First-principles data

orthorhombic CaNiPt₂Al₂ in Cmmm, no. 65; MACE-MPA-0 (machine-learned potential); bulk modulus: 114 GPa